Calculated properties

Formula; Case; Functional; Result
α-aluminium oxide; (Ga_Al + O_i) complex, charge +1, spin 1/2, about C1 symmetry, nucleus: O with 3 Al at 1.87 to 1.99 Å and 1 Ga at 1.90 Å, 2.36 Å from the atom with the most spin; PBEsol on HSE06 geometries; "isotropic part of the ¹⁷O hyperfine tensor -5.76 MHz; anisotropic ¹⁷O hyperfine coupling constant b (A∥ = a + 2b) -7.21 MHz; ¹⁷O nuclear quadrupole coupling e²Qq/h -2.64 MHz; spin density integrated over the atom's Voronoi cell 0.042 electrons"
monoclinic hafnium dioxide; (Mg_Hf + Y_Hf) complex, charge 0, spin 1/2, about C1 symmetry, nucleus: O with 3 Hf at 2.06 to 2.12 Å, 2.56 Å from the atom with the most spin; hybrid DFT (HSE06); "isotropic part of the ¹⁷O hyperfine tensor -8.57 MHz; anisotropic ¹⁷O hyperfine coupling constant b (A∥ = a + 2b) -8.10 MHz; ¹⁷O nuclear quadrupole coupling e²Qq/h -0.96 MHz; η_EFG 0.57; spin density integrated over the atom's Voronoi cell 0.044 electrons; net s-electron spin within the atom's projector augmented-wave sphere 0.001 electrons"